Relaxed structures from a DFT study of Be on B's site in BAs (F-43m)

They can include metastable forms and reference structures, such as a clean host or a free molecule. Learned potentials proposed many of the starting structures, and made any amorphous part.

A periodic cell (As128B127Be, charge -1), relaxed in HSE06:
256
Lattice="-9.5425 9.5425 9.5425 9.5425 -9.5425 9.5425 9.5425 9.5425 -9.5425" pbc="T T T"
As 8.351 8.356 -8.347
B 9.542 7.159 -7.157
B 7.14 9.526 -7.14
As 8.349 5.966 -5.964
As 8.313 10.699 -5.928
B 4.769 4.769 -4.77
B 9.541 4.772 -4.772
B 7.153 7.154 -4.768
B 4.768 9.539 -4.768
B 9.525 9.526 -4.755
B 7.14 11.912 -4.755
As 3.578 3.577 -3.578
As 8.349 3.579 -3.579
As 5.962 5.961 -3.577
As 10.733 5.965 -3.579
As 3.575 8.348 -3.577
As 8.35 8.337 -3.565
As 5.951 10.736 -3.565
As 3.579 13.119 -3.579
B 9.542 2.386 -2.386
B 2.381 4.768 -2.383
B 7.155 4.769 -2.383
B 11.925 4.772 -2.388
B 9.538 7.148 -2.376
B 4.768 7.154 -2.383
B 2.383 9.542 -2.384
B 7.153 9.539 -2.382
B 4.761 11.924 -2.376
B 2.386 14.311 -2.388
As 8.349 1.193 -1.193
As 13.121 1.195 -1.193
As 1.19 3.576 -1.186
As 5.963 3.577 -1.193
As 10.735 3.579 -1.193
As 15.493 3.578 -1.206
As 3.575 5.961 -1.19
As 8.349 5.958 -1.187
As 5.962 8.348 -1.19
As 3.572 10.735 -1.187
As 1.192 13.121 -1.193
B 9.543 0.004 0.003
B 14.316 0.004 0.004
B 2.402 2.369 -0.016
B 7.156 2.385 0
B 11.928 2.387 0
B 4.768 4.768 0.004
B 9.541 4.768 0.003
B 2.381 7.155 0.004
B 7.155 7.155 0.002
B -0.002 9.542 0
B 4.769 9.542 0.002
B 2.382 11.927 0.003
B 0.001 14.314 0
As 8.349 -1.192 1.193
As 13.121 -1.193 1.194
As 1.229 1.156 1.157
As 5.962 1.193 1.192
As 10.735 1.195 1.194
As 15.512 1.195 1.195
As 3.571 3.576 1.195
As 8.348 3.577 1.194
As 13.122 3.579 1.192
As 1.19 5.958 1.195
As 5.963 5.964 1.194
As 10.735 5.964 1.193
As -1.194 8.348 1.192
As 3.578 8.349 1.194
As 8.349 8.35 1.193
As 1.191 10.735 1.194
As 5.964 10.736 1.193
As -1.192 13.122 1.194
As 3.578 13.121 1.193
As 1.193 15.508 1.192
B 9.542 -2.385 2.386
B 2.402 -0.017 2.369
B 7.156 0.001 2.385
B 11.928 0 2.387
Be 0 2.386 2.386
B 4.769 2.386 2.386
B 9.542 2.386 2.386
B 14.315 2.386 2.386
B 2.402 4.788 2.402
B 7.156 4.771 2.387
B 11.928 4.771 2.384
B -0.001 7.155 2.386
B 4.78 7.167 2.39
B 9.542 7.157 2.386
B -2.386 9.542 2.384
B 2.385 9.542 2.387
B 7.16 9.546 2.386
B -0.001 11.928 2.386
B 4.771 11.928 2.386
B -2.386 14.314 2.387
B 2.385 14.314 2.385
As 3.578 -3.577 3.577
As 8.349 -3.579 3.578
As 1.19 -1.186 3.576
As 5.963 -1.193 3.577
As 10.735 -1.192 3.578
As 15.493 -1.206 3.578
As 3.571 1.195 3.576
As 8.348 1.195 3.577
As 13.122 1.193 3.579
As -3.573 3.576 3.576
As 1.229 3.615 3.615
As 5.962 3.579 3.579
As 10.735 3.577 3.577
As -1.191 5.958 3.576
As 3.591 5.977 3.578
As 8.349 5.964 3.578
As 1.193 8.348 3.579
As 5.969 8.356 3.579
As -1.192 10.735 3.577
As 3.578 10.736 3.578
As -3.579 13.121 3.578
As 1.191 13.122 3.577
B 4.769 -4.77 4.769
B 9.541 -4.771 4.772
B 2.381 -2.383 4.768
B 7.155 -2.383 4.769
B 11.925 -2.388 4.772
B 4.768 0.004 4.767
B 9.541 0.004 4.768
B 2.402 2.402 4.788
B 7.156 2.387 4.771
B 11.928 2.385 4.771
B -4.769 4.768 4.767
B 0.016 4.788 4.788
B 4.774 4.775 4.775
B 9.543 4.768 4.768
B -2.382 7.154 4.767
B 2.389 7.16 4.775
B 7.159 7.159 4.772
B -4.77 9.542 4.769
B 0.001 9.542 4.771
B 4.773 9.545 4.772
B -2.383 11.927 4.768
B 2.382 11.929 4.768
As 8.349 -5.963 5.966
As 5.962 -3.576 5.961
As 10.733 -3.578 5.965
As 3.575 -1.19 5.961
As 8.349 -1.187 5.958
As 1.19 1.195 5.958
As 5.963 1.195 5.964
As 10.735 1.193 5.964
As -1.191 3.576 5.958
As 3.591 3.578 5.977
As 8.349 3.579 5.964
As -3.576 5.961 5.961
As 1.192 5.977 5.977
As 5.966 5.966 5.966
As 10.735 5.958 5.958
As -5.963 8.348 5.961
As -1.192 8.349 5.964
As 8.351 8.35 5.965
As 3.58 8.353 5.966
As -3.573 10.735 5.958
As 1.192 10.736 5.964
As 5.964 10.737 5.965
As 3.572 13.121 5.958
B 9.538 -2.376 7.147
B 9.546 7.148 7.147
B -4.762 11.924 7.147
B 4.761 11.932 7.147
B 9.542 -7.157 7.158
B 7.153 -4.768 7.154
B 4.768 -2.383 7.154
B 2.381 0.004 7.154
B 7.155 0.003 7.155
B -0.001 2.386 7.155
B 4.78 2.39 7.166
B 9.542 2.386 7.157
B -2.382 4.768 7.154
B 2.388 4.775 7.16
B 7.159 4.772 7.159
B -4.769 7.154 7.154
B 0.004 7.166 7.166
B 4.774 7.16 7.16
B -7.154 9.539 7.154
B -2.384 9.542 7.155
B 2.386 9.545 7.159
B 7.16 9.546 7.159
As 3.575 -3.576 8.348
As 8.35 -3.565 8.336
As 1.191 -1.192 8.349
As 5.962 -1.19 8.348
As 10.733 -1.194 8.35
As -1.194 1.193 8.348
As 3.578 1.195 8.349
As 8.349 1.193 8.35
As -3.579 3.577 8.349
As 1.193 3.579 8.348
As -5.963 5.961 8.348
As -1.192 5.964 8.349
As 8.351 5.965 8.35
As -3.576 8.348 8.348
As 10.734 8.337 8.337
As -5.952 10.736 8.337
As 8.351 -8.347 8.356
As 5.969 3.579 8.356
As 3.58 5.966 8.352
As 1.193 8.356 8.356
As 5.966 8.353 8.353
B 7.14 -7.14 9.526
B 4.768 -4.768 9.539
B 9.525 -4.754 9.526
B 2.383 -2.383 9.542
B 7.153 -2.382 9.539
B -0.002 0 9.542
B 4.768 0.003 9.542
B -2.386 2.385 9.542
B 2.385 2.387 9.542
B 7.16 2.387 9.546
B -4.77 4.769 9.541
B 0 4.771 9.542
B 4.773 4.772 9.545
B -7.154 7.154 9.539
B -2.384 7.155 9.541
B 2.386 7.159 9.545
B 7.16 7.16 9.546
B -9.527 9.526 9.526
B -4.769 9.539 9.539
As 8.313 -5.928 10.699
As 5.951 -3.565 10.736
As 3.572 -1.187 10.735
As 1.191 1.195 10.735
As 5.964 1.193 10.735
As -1.192 3.577 10.735
As 3.578 3.579 10.735
As -3.573 5.958 10.735
As 1.192 5.964 10.735
As 5.964 5.965 10.737
As -5.951 8.337 10.736
B 7.14 -4.755 11.912
B 4.761 -2.376 11.924
B 2.382 0.004 11.927
B 0 2.386 11.928
B 4.771 2.386 11.928
B -2.383 4.768 11.927
B 2.382 4.768 11.929
B -4.762 7.147 11.924
B 4.761 7.148 11.932
As 3.579 -3.578 13.119
As 1.192 -1.192 13.121
As 5.964 -1.194 13.119
As -1.192 1.195 13.122
As 3.578 1.193 13.121
As -3.579 3.579 13.121
As 1.191 3.577 13.122
As 3.572 5.958 13.121
B 2.386 -2.388 14.311
B 0.001 0 14.314
B -2.386 2.387 14.314
B 2.385 2.385 14.314
As 1.193 1.193 15.508

A periodic cell (As128B127Be, charge -1), relaxed in DD-r2SCAN (10.7% exact exchange):
256
Lattice="-9.5469 9.5469 9.5469 9.5469 -9.5469 9.5469 9.5469 9.5469 -9.5469" pbc="T T T"
As 8.355 8.36 -8.351
B 9.546 7.162 -7.16
B 7.143 9.531 -7.142
As 8.352 5.969 -5.966
As 8.316 10.704 -5.93
B 9.545 4.774 -4.773
B 14.317 4.775 -4.775
B 7.156 7.157 -4.77
B 11.929 7.163 -4.777
B 4.769 9.543 -4.769
B 9.528 9.531 -4.757
B 7.143 11.916 -4.757
As 3.579 3.578 -3.579
As 8.352 3.58 -3.58
As 5.964 5.964 -3.578
As 10.737 5.968 -3.58
As 8.353 8.341 -3.567
As 3.576 8.352 -3.578
As 5.953 10.741 -3.567
As 3.58 13.125 -3.58
B 9.546 2.387 -2.387
B 2.382 4.77 -2.384
B 7.158 4.771 -2.384
B 11.93 4.775 -2.389
B 4.769 7.157 -2.383
B 9.541 7.151 -2.377
B 2.383 9.546 -2.384
B 7.155 9.543 -2.383
B 4.763 11.929 -2.377
B 2.386 14.318 -2.388
As 8.353 1.193 -1.193
As 13.127 1.195 -1.193
As 1.19 3.578 -1.187
As 5.965 3.579 -1.193
As 10.739 3.58 -1.193
As 15.5 3.579 -1.206
As 3.576 5.964 -1.19
As 8.352 5.961 -1.187
As 13.123 5.969 -1.195
As 5.963 8.352 -1.19
As 10.737 8.354 -1.194
As 3.573 10.74 -1.187
As 8.352 10.74 -1.194
As 1.192 13.127 -1.192
As 5.966 13.125 -1.194
As 3.581 15.511 -1.195
B 9.547 0.003 0.004
B 14.322 0.004 0.005
B 2.402 2.37 -0.016
B 7.158 2.386 0
B 11.933 2.388 0.001
B 4.769 4.77 0.004
B 9.545 4.77 0.004
B 2.382 7.157 0.004
B 7.158 7.158 0.003
B -0.002 9.546 0.001
B 4.77 9.546 0.003
B 9.545 9.547 0
B 2.382 11.933 0.004
B 7.159 11.933 0
B 0 14.321 0.001
As 8.353 -1.193 1.194
As 13.127 -1.193 1.196
As 1.228 1.158 1.158
As 5.964 1.193 1.193
As 10.74 1.195 1.195
As 15.519 1.196 1.196
As 3.573 3.578 1.196
As 8.352 3.578 1.195
As 13.127 3.58 1.193
As 1.19 5.96 1.196
As 5.965 5.967 1.195
As 10.739 5.966 1.194
As -1.195 8.352 1.193
As 3.579 8.353 1.196
As 8.352 8.354 1.194
As 1.19 10.74 1.196
As 5.966 10.74 1.194
As -1.193 13.128 1.196
As 3.579 13.127 1.194
As 1.193 15.516 1.193
B 9.546 -2.387 2.387
B 2.402 -0.016 2.37
B 7.159 0 2.386
B 11.933 0 2.388
Be -0.001 2.387 2.387
B 4.771 2.387 2.387
B 9.546 2.387 2.387
B 14.321 2.387 2.387
B 2.402 4.79 2.405
B 7.158 4.773 2.388
B 11.933 4.773 2.386
B -0.001 7.158 2.387
B 4.782 7.169 2.391
B 9.546 7.16 2.387
B -2.388 9.546 2.386
B 2.385 9.546 2.388
B 7.163 9.55 2.388
B -0.001 11.934 2.387
B 4.772 11.934 2.387
B -2.388 14.321 2.388
B 2.385 14.321 2.386
As 3.579 -3.579 3.579
As 8.352 -3.58 3.58
As 1.19 -1.187 3.578
As 5.965 -1.193 3.579
As 10.739 -1.193 3.58
As 15.5 -1.206 3.58
As 3.573 1.196 3.578
As 8.352 1.195 3.579
As 13.127 1.193 3.581
As -3.575 3.578 3.578
As 1.228 3.616 3.617
As 5.964 3.581 3.581
As 10.74 3.578 3.579
As -1.192 5.96 3.578
As 3.592 5.98 3.58
As 8.353 5.966 3.58
As 1.192 8.352 3.581
As 5.972 8.359 3.581
As -1.193 10.74 3.579
As 3.578 10.741 3.581
As -3.581 13.127 3.58
As 1.191 13.128 3.579
B 9.545 -4.774 4.774
B 14.317 -4.776 4.775
B 7.158 -2.385 4.771
B 11.93 -2.389 4.775
B 4.77 0.004 4.77
B 9.545 0.003 4.771
B 2.402 2.404 4.79
B 7.159 2.388 4.773
B 11.933 2.386 4.774
B 0.016 4.79 4.79
B 4.776 4.777 4.777
B 9.547 4.77 4.771
B 14.322 4.769 4.77
B -2.384 7.157 4.77
B 2.389 7.164 4.778
B 7.162 7.162 4.775
B 11.933 7.158 4.771
B -4.773 9.546 4.771
B 0 9.546 4.774
B 4.774 9.55 4.775
B -2.384 11.933 4.77
B 2.382 11.935 4.771
As 8.352 -5.967 5.969
As 5.964 -3.578 5.964
As 10.737 -3.58 5.968
As 3.576 -1.19 5.964
As 8.352 -1.188 5.961
As 1.19 1.196 5.961
As 5.965 1.195 5.967
As 10.739 1.193 5.967
As -1.192 3.578 5.961
As 3.592 3.579 5.98
As 8.352 3.58 5.967
As -3.578 5.964 5.964
As 1.191 5.98 5.981
As 5.968 5.969 5.969
As 10.74 5.961 5.962
As -1.193 8.352 5.967
As 3.581 8.357 5.969
As 8.354 8.354 5.968
As -3.575 10.74 5.961
As 1.192 10.74 5.967
As 5.966 10.742 5.968
As 3.573 13.127 5.962
B 9.546 -7.16 7.162
B 7.156 -4.77 7.157
B 4.769 -2.384 7.158
B 9.542 -2.377 7.151
B 2.382 0.004 7.158
B 7.158 0.003 7.158
B -0.001 2.387 7.159
B 4.782 2.391 7.17
B 9.546 2.387 7.161
B -2.384 4.77 7.158
B 2.389 4.777 7.164
B 7.162 4.774 7.163
B -4.772 7.157 7.158
B 0.003 7.17 7.17
B 4.775 7.163 7.164
B 9.55 7.151 7.151
B -7.158 9.544 7.157
B -2.385 9.546 7.158
B 2.386 9.55 7.163
B 7.163 9.551 7.163
B -4.765 11.93 7.151
B 4.763 11.938 7.152
As 8.353 -3.567 8.341
As 10.739 8.341 8.341
As -5.955 10.741 8.341
As 8.355 -8.351 8.36
As 5.964 -1.19 8.352
As 10.738 -1.194 8.354
As 3.579 1.195 8.353
As 8.352 1.194 8.354
As 1.193 3.581 8.353
As 5.972 3.581 8.36
As -1.193 5.967 8.353
As 3.581 5.969 8.357
As 8.354 5.968 8.354
As -3.578 8.352 8.352
As 1.193 8.359 8.36
As 5.969 8.357 8.357
B 7.143 -7.143 9.531
B 4.769 -4.77 9.544
B 9.528 -4.757 9.531
B 2.383 -2.385 9.546
B 7.155 -2.384 9.544
B 4.77 0.002 9.546
B 2.385 2.388 9.547
B -4.772 4.771 9.547
B 0 4.773 9.547
B 4.775 4.774 9.55
B -7.158 7.157 9.544
B -2.385 7.158 9.546
B 2.387 7.162 9.55
B -9.531 9.531 9.531
B -4.771 9.544 9.544
B 7.162 2.388 9.551
B 7.163 7.163 9.551
As 8.316 -5.931 10.705
As 5.952 -3.567 10.742
As 3.573 -1.188 10.74
As 1.19 1.195 10.74
As 5.966 1.193 10.741
As -1.193 3.578 10.74
As 3.579 3.58 10.741
As -3.575 5.961 10.74
As 1.192 5.966 10.741
As 5.966 5.968 10.743
As -5.955 8.341 10.741
B 7.143 -4.758 11.917
B 4.763 -2.377 11.93
B 2.382 0.003 11.933
B -0.001 2.387 11.934
B 4.772 2.386 11.934
B -2.384 4.77 11.933
B 2.382 4.77 11.935
B -4.765 7.151 11.93
B 4.763 7.151 11.939
As 3.58 -3.58 13.126
As 1.192 -1.193 13.127
As 5.966 -1.194 13.126
As -1.193 1.195 13.128
As 3.578 1.193 13.127
As -3.581 3.58 13.128
As 1.19 3.578 13.128
As 3.573 5.961 13.128
B 0 0 14.321
B -2.388 2.388 14.321
B 2.385 2.385 14.321
As 3.581 -1.195 15.511
As 1.193 1.193 15.516

A periodic cell (As128B127Be, charge -1), relaxed in r2SCAN:
256
Lattice="-9.5691 9.5691 9.5691 9.5691 -9.5691 9.5691 9.5691 9.5691 -9.5691" pbc="T T T"
As 8.375 8.379 -8.37
B 9.569 7.179 -7.177
B 7.16 9.553 -7.159
As 8.372 5.982 -5.98
As 8.337 10.73 -5.945
B 4.782 4.782 -4.783
B 9.567 4.785 -4.785
B 7.173 7.174 -4.781
B 4.781 9.566 -4.781
B 9.551 9.553 -4.768
B 7.16 11.944 -4.768
As 3.588 3.587 -3.587
As 8.372 3.588 -3.589
As 5.978 5.978 -3.586
As 10.763 5.982 -3.588
As 3.585 8.371 -3.586
As 8.373 8.36 -3.575
As 5.967 10.766 -3.575
As 3.589 13.156 -3.588
B 9.569 2.392 -2.392
B 2.388 4.781 -2.389
B 7.175 4.782 -2.39
B 11.958 4.786 -2.394
B 4.781 7.174 -2.389
B 9.564 7.168 -2.383
B 2.389 9.568 -2.39
B 7.173 9.566 -2.389
B 4.775 11.957 -2.383
B 2.393 14.351 -2.394
As 8.372 1.196 -1.196
As 13.158 1.198 -1.196
As 1.193 3.586 -1.19
As 5.979 3.587 -1.196
As 10.765 3.588 -1.196
As 15.536 3.587 -1.209
As 3.585 5.978 -1.193
As 8.372 5.975 -1.19
As 5.978 8.371 -1.193
As 10.763 8.373 -1.197
As 3.582 10.765 -1.19
As 1.195 13.157 -1.196
As 5.98 13.156 -1.197
B 9.569 0.003 0.004
B 14.356 0.004 0.004
B 2.408 2.375 -0.016
B 7.176 2.391 0.001
B 11.961 2.393 0.001
B 4.781 4.781 0.004
B 9.568 4.781 0.004
B 2.388 7.174 0.004
B 7.175 7.175 0.003
B -0.002 9.569 0.001
B 4.782 9.568 0.003
B 2.388 11.96 0.004
B 0 14.354 0.001
As 8.372 -1.196 1.196
As 13.158 -1.196 1.198
As 1.231 1.161 1.161
As 5.979 1.196 1.196
As 10.765 1.198 1.198
As 15.556 1.199 1.199
As 3.581 3.586 1.199
As 8.372 3.587 1.198
As 13.159 3.589 1.196
As 1.193 5.974 1.199
As 5.979 5.981 1.198
As 10.765 5.98 1.196
As -1.197 8.371 1.196
As 3.588 8.372 1.198
As 8.372 8.373 1.196
As 1.194 10.765 1.198
As 5.98 10.765 1.196
As -1.195 13.158 1.198
As 3.588 13.157 1.196
As 1.196 15.551 1.196
B 9.569 -2.392 2.392
B 2.408 -0.016 2.375
B 7.176 0 2.391
B 11.961 0 2.394
Be -0.001 2.392 2.392
B 4.782 2.392 2.392
B 9.569 2.392 2.392
B 14.355 2.392 2.392
B 2.408 4.8 2.41
B 7.176 4.784 2.394
B 11.961 4.784 2.391
B -0.001 7.175 2.392
B 4.793 7.186 2.397
B 9.569 7.177 2.393
B -2.393 9.569 2.391
B 2.391 9.569 2.394
B 7.18 9.573 2.393
B -0.001 11.961 2.392
B 4.784 11.961 2.393
B -2.393 14.354 2.394
B 2.391 14.354 2.391
As 3.588 -3.587 3.587
As 8.372 -3.589 3.589
As 1.193 -1.19 3.586
As 5.979 -1.196 3.587
As 10.765 -1.196 3.589
As 15.536 -1.209 3.588
As 3.581 1.199 3.586
As 8.372 1.198 3.587
As 13.159 1.196 3.589
As -3.583 3.586 3.586
As 1.231 3.624 3.624
As 5.979 3.589 3.589
As 10.765 3.587 3.587
As -1.194 5.974 3.586
As 3.601 5.994 3.588
As 8.372 5.98 3.589
As 1.196 8.371 3.589
As 5.986 8.379 3.589
As -1.195 10.765 3.587
As 3.588 10.765 3.589
As -3.589 13.157 3.589
As 1.194 13.158 3.587
B 4.782 -4.784 4.782
B 9.567 -4.785 4.785
B 2.388 -2.389 4.781
B 7.175 -2.39 4.782
B 11.958 -2.394 4.786
B 4.781 0.004 4.781
B 9.568 0.003 4.781
B 2.408 2.41 4.801
B 7.176 2.393 4.784
B 11.961 2.391 4.784
B -4.782 4.781 4.781
B 0.017 4.8 4.801
B 4.787 4.788 4.788
B 9.569 4.781 4.781
B -2.389 7.174 4.781
B 2.395 7.18 4.788
B 7.179 7.179 4.786
B -4.783 9.568 4.782
B 0 9.569 4.784
B 4.786 9.572 4.786
B -2.389 11.96 4.781
B 2.388 11.962 4.781
As 8.372 -5.98 5.983
As 5.978 -3.586 5.978
As 10.763 -3.589 5.982
As 3.585 -1.193 5.978
As 8.372 -1.19 5.975
As 1.193 1.199 5.975
As 5.979 1.198 5.981
As 10.765 1.196 5.981
As -1.194 3.586 5.975
As 3.601 3.587 5.994
As 8.372 3.588 5.981
As -3.586 5.978 5.978
As 1.195 5.994 5.994
As 5.983 5.983 5.983
As 10.765 5.975 5.975
As -5.979 8.371 5.978
As -1.195 8.372 5.981
As 3.59 8.376 5.983
As 8.374 8.373 5.982
As -3.583 10.765 5.975
As 1.195 10.765 5.981
As 5.98 10.767 5.982
As 3.582 13.158 5.975
B 9.569 -7.177 7.179
B 7.173 -4.781 7.174
B 4.781 -2.389 7.174
B 9.564 -2.383 7.168
B 2.388 0.004 7.174
B 7.175 0.003 7.175
B -0.001 2.392 7.175
B 4.793 2.397 7.186
B 9.569 2.392 7.177
B -2.389 4.781 7.174
B 2.395 4.788 7.18
B 7.179 4.786 7.179
B -4.782 7.174 7.174
B 0.004 7.186 7.186
B 4.787 7.18 7.18
B 9.573 7.168 7.168
B -7.174 9.566 7.174
B -2.39 9.568 7.175
B 2.393 9.572 7.179
B 7.18 9.573 7.18
B -4.776 11.957 7.168
B 4.775 11.966 7.168
As 8.375 -8.371 8.38
As 3.585 -3.586 8.371
As 8.373 -3.575 8.36
As 5.978 -1.193 8.371
As 10.763 -1.197 8.373
As -1.197 1.196 8.372
As 3.588 1.198 8.372
As 8.372 1.196 8.374
As 1.196 3.589 8.372
As 5.986 3.589 8.379
As -5.979 5.978 8.371
As -1.195 5.981 8.372
As 3.59 5.983 8.376
As 8.374 5.982 8.373
As -3.586 8.371 8.371
As 1.196 8.379 8.379
As 5.983 8.376 8.376
As 10.764 8.36 8.36
As -5.968 10.766 8.36
B 7.16 -7.159 9.553
B 4.781 -4.781 9.566
B 9.551 -4.769 9.553
B 2.389 -2.39 9.568
B 7.173 -2.389 9.566
B -0.002 0 9.569
B 4.782 0.003 9.568
B -2.393 2.391 9.569
B 2.391 2.393 9.569
B 7.18 2.393 9.573
B -4.783 4.782 9.568
B 0 4.784 9.569
B 4.786 4.786 9.572
B -7.174 7.174 9.566
B -2.39 7.175 9.568
B 2.393 7.179 9.572
B 7.18 7.18 9.573
B -9.552 9.553 9.553
B -4.782 9.566 9.566
As 8.337 -5.945 10.73
As 5.967 -3.575 10.766
As 3.582 -1.19 10.765
As 1.194 1.198 10.765
As 5.98 1.196 10.766
As -1.195 3.587 10.765
As 3.588 3.588 10.766
As -3.583 5.975 10.765
As 1.195 5.98 10.766
As 5.98 5.982 10.767
As -5.968 8.36 10.766
B 7.16 -4.769 11.944
B 4.775 -2.383 11.957
B 2.388 0.003 11.961
B -0.001 2.392 11.962
B 4.784 2.392 11.962
B -2.389 4.781 11.961
B 2.388 4.781 11.963
B -4.776 7.168 11.957
B 4.775 7.168 11.966
As 3.589 -3.589 13.156
As 1.195 -1.196 13.158
As 5.98 -1.197 13.156
As -1.195 1.198 13.158
As 3.588 1.196 13.158
As -3.589 3.588 13.158
As 1.194 3.587 13.158
As 3.582 5.975 13.158
B 2.393 -2.394 14.351
B 0 0 14.354
B -2.393 2.393 14.354
B 2.391 2.391 14.354
As 1.196 1.196 15.552
